Computed values

We ran r²SCAN on the (100) surface of Pt2CuIn [I4/mmm] (4.0 Å film) and found that its γ_surf is 1.64 J/m². We ran r²SCAN+rVV10 on the (111) surface of Ni6Zn2C [Fm-3m] (12.5 Å film) and found that its density of states within about 0.2 eV of the Fermi energy is 0.512 states/eV per atom. We ran GGA-PBEsol on ZrPtSi(10-10) surface [P6₃mc] (d_slab = 7.3 Å) and found that its computed VBM–CBM gap is 0.00 eV. We ran HSE on MnGaGe(001) surface [I4/mmm] (d_slab = 11.5 Å) (remark: doubtful) and found that its spin polarisation of the electronic states near the Fermi level is -19.56 %. When a neutral Te vacancy (site 1 of 3) in ZrTaSeTe3 [P3m1] (24-atom cell) is calculated with r²SCAN+D3(BJ), the average nearest-neighbor outward relaxation at the defect site is 0.481 Å and the displacement d_max of the most displaced host atom is 0.551 Å. When Bi₃SbTe₆(010) surface [P2₁/m] (d_slab = 4.3 Å) is calculated with GGA-PBEsol, the valence band maximum below the vacuum level is 5.01 eV. When LaScCu4 [P6/mmm] is calculated with HSE, the density of states within about 0.2 eV of the Fermi energy is 0.571 states/eV per atom. We ran GGA-PBEsol on a neutral cobalt monovacancy (next to 4 Co, 4 Ni and 4 Ru) in RuCo₄Ni₂ [I4mm] (relative to the pure elements, supercell of 35 atoms) and found that its E_f is 1.90 eV. When a (001)-oriented surface of yttrium pentaphosphide (YP₅) [P2₁/m] (d_slab = 5.2 Å) is calculated with GGA-PBEsol (remark: doubtful), the E_vac − E_F is 4.69 eV. We ran GGA-PBEsol on scandium-site titanium in K₃ScCl₆ [R-3] (sublattice concentration 1/4) and found that its substitution energy is 2.38 eV. When gallium-site zinc (10-fold site) in MoGa₅ [C2/c] (sublattice concentration 1/30) is calculated with r²SCAN, the substitution energy is -0.19 eV. We ran N12 on TaPt2Ni [F222] and found that its density of states within about 0.4 eV of the Fermi energy is 0.477 states/eV per atom. When Pd₂AuBi(110) surface [Fm-3m] (d_slab = 7.0 Å) is calculated with r²SCAN+SOC, the γ_surf is 0.76 J/m². We ran GGA-PBEsol on strontium-site zirconium in SrSb₂ [P2₁/m] (sublattice concentration 1/8) and found that its substitution energy is 1.24 eV. When aluminum-site zinc in ZrPt₃Al₂ [P6₃/mmc] (sublattice concentration 1/12) is calculated with GGA-PBEsol, the density of states within about 0.4 eV of the Fermi energy is 0.406 states/eV per atom. We ran r²SCAN+D3(BJ) on RbScO₂(110) surface [I-42d] (d_slab = 8.4 Å) and found that its valence band maximum below the vacuum level is 4.45 eV. When Si substituting for Sb (site 2 of 2) in Ga2Al2As3Sb [Cm] (1 in 6) is calculated with r²SCAN+D3(BJ)-ATM (remark: doubtful), the substitution energy is 0.56 eV. When Hf₃Mo₂Pd(010) surface [Cmmm] (d_slab = 6.9 Å) is calculated with r²SCAN, the γ_surf is 2.65 J/m². When Sr₂CaBN₃(110) surface [P4/mmm] (d_slab = 5.2 Å) is calculated with HISS, the computed lowest direct bandgap is 2.102 eV. We ran DFT-LDA on nitrogen-site boron in marcasite-type ruthenium dinitride (sublattice concentration 1/16) (remark: doubtful: it includes the strain energy of another functional's geometry) and found that its substitution energy is 1.04 eV. We ran SG4 on tellurium-site bismuth (site 1 of 2) in ScInTe₂ [R3m] (sublattice concentration 1/14) (remark: doubtful: it includes the strain energy of another functional's geometry) and found that its substitution energy is 1.35 eV. When the (001) surface of Y2Zr2N3 [C2/m] (11.1 Å film) is calculated with HSE (remark: doubtful: it includes the strain energy of another functional's geometry), the γ_surf is 1.81 J/m². We ran DFT-LDA on nitrogen-site carbon (next to 4 B) in AlBN₂ [C222] (in-plane biaxial strain of +3%, (110) orientation (pseudocubic {100}), 1-in-16 substitution) and found that its M_tot per cell is 0.998 Bohr magnetons and its largest single-site spin moment (m_max) is 0.346 Bohr magnetons. When Ge₅S₂SeTe₂ [Cm] is calculated with r²SCAN (remark: doubtful: it includes the strain energy of another functional's geometry), the heat of formation is -0.07 eV/atom.